Computed values

## Mo₂Pd₃Pt [Pmm2]
r2SCAN results
unscreened free-electron (Drude) plasma energy: 5.49 eV
smallest eigenvalue of the unscreened plasma frequency tensor: 4.09 eV
lowest plasmon frequency: 22.87 eV
opaque-surface solar absorptance α_sol: 35 %
visible light transmission (VLT) through a 10 nm film: 12 %
hyperbolic window width: 0.00 eV